First-principles data

Within MACE-MPA-0 (machine-learned potential), AlCo₂ (P6₃/mmc, hexagonal) is found to have a V/N of 12 A^3/atom.